r2SCAN+D4, averaged at 300 K run on Ag2TeBr6 (#148) finished: mean hole mass = 3.11 mₑ
r2SCAN+rVV10, averaged at 300 K run on SbSeI (F-43m) finished: mean hole mass = 3.687 mₑ